Sr2CuGe (R3m) by DFT (PBEsol) -> lowest optical-branch frequency at the BZ center (negative for an imaginary mode) 76.90 cm^-1, phonon-induced electrical resistivity parallel to the basal plane at 300 K 47.54 μΩ cm, e-ph resistivity at 300 K (I ∥ c) 672.7 μΩ cm, electron-phonon coupling constant λ 0.429, electronic MFP λ_e (T = 300 K) 3.972 nm
trigonal MgLaAg2Ga2 (P-3m1) by hybrid DFT (HSE06) -> average volume per atom 21.4 Å^3/atom